DFT results

compound, space group, theory, result
monoclinic ScZr2Ti3N6, #12, DFT-r2SCAN, real part ε1 of the complex permittivity for 633 nm light -8.2; ε2 at 633 nm 2.8
monoclinic Rb2BaSrCl6, #14, r2SCAN+rVV10, E(VB) − E(VB−1) 0.00 eV
trigonal NiScIO6, #163, DFT-r2SCAN, energy separation to the next valence band of the same spin 0.20 eV
rhombohedral Ca2Pt3Si, #166, DFT-r2SCAN, EFG Vzz (Ca) 0.28 ×10²¹ V/m²; (Vxx − Vyy)/Vzz at the Ca site 0.00; modulus of the calcium nuclear quadrupole coupling e²Qq/h 0.279 MHz; position of the highest-frequency peak in the calcium NQR spectrum 0.060 MHz; EFG Vzz (Si) 0.14 ×10²¹ V/m²; (Vxx − Vyy)/Vzz at the Si site 0.00